r2SCAN with HSE06's shift gives a-Ga-Sn-In-Zn-O (cation ratio Ga:Sn:In:Zn = 49:27:17:7) (remark: a learned potential made the glass) an index of refraction at 633 nm of 1.999.

r2SCAN with HSE06's shift predicts that a-Zn-Si-Hf-O (cation ratio Zn:Si:Hf = 70:23:7) (remark: a learned potential made the glass) has an index of refraction at 633 nm of 1.820.

r2SCAN with HSE06's shift gives amorphous In/Sn/Zn-doped Ga$_{2}$O$_{3}$ (10 cation % In, 7 cation % Sn and 5 cation % Zn) (remark: a learned potential made the glass) an index of refraction at 633 nm of 1.933.

r2SCAN with HSE06's shift predicts that a-Zn-Ga-In-W-O (cation ratio Zn:Ga:In:W = 46:23:17:14) (remark: a learned potential made the glass) has an index of refraction at 633 nm of 2.008.

r2SCAN with HSE06's shift gives a-In-Si-Ga-O (cation ratio In:Si:Ga = 68:19:13) (remark: a learned potential made the glass) an index of refraction at 633 nm of 1.975.

r2SCAN with HSE06's shift gives a-Si:H (50 at.% H, 2.073 g/cc) (remark: a learned potential made the glass; this method failed a lab check: refractive index) an index of refraction at 633 nm of 3.246.

r2SCAN with HSE06's shift predicts that a-In-Sn-Zn-Si-O (cation ratio In:Sn:Zn:Si = 64:18:13:5) (remark: a learned potential made the glass) has an index of refraction at 633 nm of 2.080.

r2SCAN with HSE06's shift predicts that a-(In$_{0.64}$Al$_{0.2}$Ga$_{0.16}$)$_{2}$O$_{3}$ (remark: a learned potential made the glass) has an index of refraction at 633 nm of 1.986.

r2SCAN with HSE06's shift gives a-IGTO (In:Sn:Ga = 85:9:6) (remark: a learned potential made the glass) an index of refraction at 633 nm of 2.130.

r2SCAN with HSE06's shift gives a-Sn-Ga-Zn-Si-O (cation ratio Sn:Ga:Zn:Si = 34:28:26:12) (remark: a learned potential made the glass) an index of refraction at 633 nm of 1.916.

r2SCAN with HSE06's shift predicts that a-In-Ga-Mg-O (cation ratio In:Ga:Mg = 71:16:13) (remark: a learned potential made the glass) has an index of refraction at 633 nm of 2.079.

r2SCAN with HSE06's shift predicts that a-IZO (Zn:In = 64:36) (remark: a learned potential made the glass) has an index of refraction at 633 nm of 2.173.

r2SCAN with HSE06's shift gives a-ITZO (In:Sn:Zn = 58:26:16) (remark: a learned potential made the glass) an index of refraction at 633 nm of 2.123.

r2SCAN with HSE06's shift predicts that a-Zn-Ga-In-Si-O (cation ratio Zn:Ga:In:Si = 66:22:6:6) (remark: a learned potential made the glass) has an index of refraction at 633 nm of 1.966.

r2SCAN with HSE06's shift predicts that a-In-Zn-Sn-Zr-O (cation ratio In:Zn:Sn:Zr = 43:30:14:13) (remark: a learned potential made the glass) has an index of refraction at 633 nm of 2.100.

r2SCAN with HSE06's shift gives a-ITZO (Sn:Zn:In = 80:14:6) (remark: a learned potential made the glass) an index of refraction at 633 nm of 2.112.